Calculated properties

Cr-Pt compound Cr3Pt5 [No. 65]
functional: PBEsol
remark: doubtful
heat of formation: -0.25 eV atom⁻¹